Calculated properties

I-4 zinc indium telluride (100) with a P6_3/mmc YCuO2(11-22) overlayer was studied in r²SCAN+rVV10, where its ideal work of separation (W_sep) equals 0.819 J/m², its shortest nearest-neighbour distance across the interface equals 2.03 Å and its interface dipole equals -0.491 eV.
Within r²SCAN+rVV10, Cu3Au(111) on V-ended V2AlC(0001) (211 MAX structure) is found to have a separation work of 4.01 J/m², an adhesion energy Wad (capped at twice the metal's surface energy) of 3.26 J/m², an equilibrium wetting angle θeq of 0 ° and a metal–substrate distance of 2.21 Å.
Within r²SCAN+rVV10, Pmc21 InGaN2(100) [wurtzite (11-20)] on R-3m NaTmS2(10-14) is found to have an ideal work of separation (W_sep) of 1.98 J/m², a shortest nearest-neighbour distance across the interface of 2.23 Å and an interface dipole of 0.392 eV.
Fm-3m tantalum nitride (100) with a Fm-3m scandium arsenide (100) overlayer, lattice match 2 was studied in r²SCAN+rVV10, where its ideal work of separation (W_sep) equals 1.49 J/m², its shortest nearest-neighbour distance across the interface equals 2.25 Å and its Φ(ScAs) − Φ(TaN) equals 1.18 eV.